First-principles data

Q: What does HSE06 give for Cs4BiZnInTe3 [Pma2]?
A: The magnetic moment is 0.0 μB per atom.

Task: estimate the r²SCAN result for MgGeN2 [P4_12_12].
Answer: magnetic moment 0.0 μB per atom

Task: estimate the r²SCAN result for CaLaSe2 [R-3m].
Answer: magnetic moment 0.0 μB per atom

Task: estimate the r²SCAN result for Ta5TmB12 [P6/mmm] (remark: 4f moments left out).
Answer: magnetic moment 0.0 μB per atom

Q: What does r2SCAN+rVV10 give for Hg2MgCs2Te4 [Ibam]?
A: The magnetic moment is 0.0 μB per atom.

Q: What does r2SCAN+rVV10 give for MgLi4Te3 [R-3m]?
A: The magnetic moment is 0.0 μB per atom.

Task: estimate the r2SCAN+rVV10 result for GeTe [Pnma].
Answer: magnetic moment 0.0 μB per atom

Q: What does PBEsol give for NH4Ga3F9 [P6_3mc]?
A: The magnetic moment is 0.0 μB per atom.

Task: estimate the r²SCAN result for NiCa3H [Cmcm].
Answer: magnetic moment 0.0 μB per atom

Q: What does r²SCAN give for W3Y2O12 [Pba2]?
A: The magnetic moment is 0.0 μB per atom.

Task: estimate the r²SCAN result for Ga2GeO5 [Pnnm].
Answer: magnetic moment 0.0 μB per atom

Q: What does r2SCAN+rVV10 give for InTeO3F [Pnma]?
A: The magnetic moment is 0.0 μB per atom.